Calculated properties

Crystal & Symmetry & Theory & Center of gravity of the occupied Ru d-projected DOS [eV] \\
\hline
tetragonal Mo1 Ru40 Si39 & I4/m & r2SCAN & -3.70 \\